Calculated properties

Ta$_{4}$MoSSe$_{9}$ (Cm), point defect As$_\text{Se}$ (site 9 of 9), 1 in 27
functional: OFR2
mean density of states in a window of roughly ±0.4 eV centred on E$_{F}$: 0.621 states/eV per atom